| Crystal | Symmetry | System | Functional | Remark | Result |
|---|---|---|---|---|---|
| Mo(110) slab with a NH2 adsorbate layer | - | 1.12 nm² surface supercell | rev-vdW-DF2 | - | work function of the adsorbate-covered surface at 0.9 per nm² 4.52 eV; average Bader charge per adsorbate at a coverage of 0.9 nm⁻² -0.51 e; work function of the adsorbate-covered surface at 3.6 per nm² 3.75 eV; average Bader charge per adsorbate at a coverage of 3.6 nm⁻² -0.53 e; work function of the adsorbate-covered surface at 5.3 per nm² 3.30 eV; average Bader charge per adsorbate at a coverage of 5.3 nm⁻² -0.54 e |
| Al | Fm-3m | free-standing 0.55 nm diameter [100] nanowire, 6 atoms per repeat | DFT (r2SCAN) | this method missed its lab check on elements' work functions; partly reconstructed from the ideal cut | work function 3.79 eV |
| Cu | Fm-3m, no. 225 | unsupported (111) film with a thickness of 1.86 nm, made, slab of 9 atomic layers, ordered O adlayer (9 atoms/nm²) on the top surface | PBEsol on rescaled r²SCAN geometries | this method missed its lab check on elements' work functions | average work function of the top and bottom surfaces 5.74 eV |
| adsorbed layer of NO on Si-terminated TaSi2(10-12) | - | 1.53 nm² surface supercell | rev-vdW-DF2 | the surface itself rearranges; at best metastable in rev-vdW-DF2; the program warned about an electronic state | work function of the adsorbate-covered surface at 9.8 per nm² 6.15 eV; average Bader charge per adsorbate at a coverage of 9.8 nm⁻² -1.66 e |